{"formula": "KSr2BiF8", "sg": "I4/mmm", "case": "(112) surface", "xc": "r²SCAN", "ionization potential [eV]": 7.35}
{"formula": "Ca48Ge7SiO64", "sg": "Fm-3m", "xc": "r²SCAN", "computed band gap [eV]": 3.14}
{"formula": "IrNa4O4", "sg": "I4/m", "xc": "r²SCAN", "maximum local magnetic moment [Bohr magnetons]": 1.17, "volume magnetization μ_0M [T]": 0.00, "energetic preference for ferromagnetism over the lowest-lying alternative ordering [meV per magnetic atom]": -9}
{"formula": "In2Ag3", "sg": "P-3m1", "xc": "r²SCAN", "B_0 [GPa]": 75}